| formula | space group | theory | result |
|---|---|---|---|
| Mg2CdZnS4 | R3m | PET-OMAD-S (machine-learned potential) | elastic stiffness coefficient c44 45.17 GPa; Poisson's ratio from the Hill-averaged bulk and shear moduli 0.266; longitudinal sound velocity vl (polycrystalline) 5.689 km/s; transverse elastic wave velocity in the polycrystal 3.212 km/s; Debye temperature ΘD from the average sound velocity 409.2 K |
| tetragonal AgCuAl2S4 | I-4, no. 82 | PET-OMAD-S (machine-learned potential) | elastic stiffness coefficient c44 30.70 GPa; Poisson's ratio from the Hill-averaged bulk and shear moduli 0.361; longitudinal sound velocity vl (polycrystalline) 5.443 km/s; transverse elastic wave velocity in the polycrystal 2.539 km/s; Debye temperature ΘD from the average sound velocity 317.3 K |
| rhombohedral Se4O9 | R-3, no. 148 | rVV10 | elastic stiffness coefficient c44 9.68 GPa; highest Gamma-point phonon wavenumber of the calculated cell 732.9 1/cm; Poisson's ratio from the Hill-averaged bulk and shear moduli 0.293 |
| trigonal CaAu2Te2 | P-3m1, no. 164 | rev-vdW-DF2 | elastic stiffness coefficient c44 7.46 GPa; Poisson's ratio from the Hill-averaged bulk and shear moduli 0.336; longitudinal sound velocity vl (polycrystalline) 2.643 km/s; transverse elastic wave velocity in the polycrystal 1.313 km/s; Debye temperature ΘD from the average sound velocity 143.9 K |
| trigonal TlGa3Al2N6 | P3m1, no. 156 | DFT (PBEsol) | elastic stiffness coefficient c44 72.92 GPa; Poisson's ratio from the Hill-averaged bulk and shear moduli 0.280; longitudinal sound velocity vl (polycrystalline) 6.752 km/s; transverse elastic wave velocity in the polycrystal 3.730 km/s; Debye temperature ΘD from the average sound velocity 541.7 K |
| cubic TiPdNiIn | F-43m, no. 216 | hybrid DFT (HSE06) | elastic stiffness coefficient c44 58.97 GPa; Poisson's ratio from the Hill-averaged bulk and shear moduli 0.390; longitudinal sound velocity vl (polycrystalline) 4.835 km/s; transverse elastic wave velocity in the polycrystal 2.051 km/s; Debye temperature ΘD from the average sound velocity 278.4 K |
| TiNbCu | P4/nmm | PET-OMat-S (machine-learned potential) | elastic stiffness coefficient c44 29.11 GPa; Poisson's ratio from the Hill-averaged bulk and shear moduli 0.380; longitudinal sound velocity vl (polycrystalline) 5.035 km/s; transverse elastic wave velocity in the polycrystal 2.213 km/s; Debye temperature ΘD from the average sound velocity 296.9 K |
| Zn3HgS2Se2 | R3m | SevenNet-0 (machine-learned potential) | elastic stiffness coefficient c44 17.91 GPa; Poisson's ratio from the Hill-averaged bulk and shear moduli 0.337; longitudinal sound velocity vl (polycrystalline) 3.919 km/s; transverse elastic wave velocity in the polycrystal 1.942 km/s; Debye temperature ΘD from the average sound velocity 226.4 K |
| rhombohedral Be4Zn4S5Se3 | R3m, no. 160 | PET-OMAD-S (machine-learned potential) | elastic stiffness coefficient c44 35.81 GPa; Poisson's ratio from the Hill-averaged bulk and shear moduli 0.275; longitudinal sound velocity vl (polycrystalline) 5.687 km/s; transverse elastic wave velocity in the polycrystal 3.169 km/s; Debye temperature ΘD from the average sound velocity 402.7 K |
| tetragonal ordered In0.8Al0.2P | I-4m2, no. 119 | PET-OMAD-S (machine-learned potential) | elastic stiffness coefficient c44 43.57 GPa; Poisson's ratio from the Hill-averaged bulk and shear moduli 0.295; HV (empirical estimate) 4.907 GPa; longitudinal sound velocity vl (polycrystalline) 5.052 km/s; transverse elastic wave velocity in the polycrystal 2.724 km/s; Debye temperature ΘD from the average sound velocity 312.5 K |
| tetragonal Ag2InBSe4 | I-4, no. 82 | MACE-MPA-0 (machine-learned potential) | elastic stiffness coefficient c44 17.81 GPa; Poisson's ratio from the Hill-averaged bulk and shear moduli 0.378; longitudinal sound velocity vl (polycrystalline) 3.578 km/s; transverse elastic wave velocity in the polycrystal 1.585 km/s; Debye temperature ΘD from the average sound velocity 183.9 K |
| trigonal Ti4W5 | P-3m1, no. 164 | PET-OMat-S (machine-learned potential) | elastic stiffness coefficient c44 24.98 GPa; Poisson's ratio from the Hill-averaged bulk and shear moduli 0.419; longitudinal sound velocity vl (polycrystalline) 4.154 km/s; transverse elastic wave velocity in the polycrystal 1.552 km/s; Debye temperature ΘD from the average sound velocity 207.3 K |
| rhombohedral CsLuSeTe | R3m, no. 160 | PET-OMat-S (machine-learned potential) | elastic stiffness coefficient c44 19.34 GPa; Poisson's ratio from the Hill-averaged bulk and shear moduli 0.247; longitudinal sound velocity vl (polycrystalline) 3.037 km/s; transverse elastic wave velocity in the polycrystal 1.761 km/s; Debye temperature ΘD from the average sound velocity 177.5 K |
| Al2PBi | I-42d | PET-OMat-S (machine-learned potential) | elastic stiffness coefficient c44 42.41 GPa; Poisson's ratio from the Hill-averaged bulk and shear moduli 0.258; longitudinal sound velocity vl (polycrystalline) 4.604 km/s; transverse elastic wave velocity in the polycrystal 2.630 km/s; Debye temperature ΘD from the average sound velocity 293.1 K |
| tetragonal ordered In0.5Al0.5Zr3 | P4/mmm, no. 123 | PET-OMat-S (machine-learned potential) | elastic stiffness coefficient c44 61.40 GPa; Poisson's ratio from the Hill-averaged bulk and shear moduli 0.284; longitudinal sound velocity vl (polycrystalline) 4.855 km/s; transverse elastic wave velocity in the polycrystal 2.667 km/s; Debye temperature ΘD from the average sound velocity 317.4 K |
| LiCa2AsO | P4/mmm | MACE-MPA-0 (machine-learned potential) | elastic stiffness coefficient c44 45.33 GPa; Poisson's ratio from the Hill-averaged bulk and shear moduli 0.206; longitudinal sound velocity vl (polycrystalline) 6.098 km/s; transverse elastic wave velocity in the polycrystal 3.711 km/s; Debye temperature ΘD from the average sound velocity 463.5 K |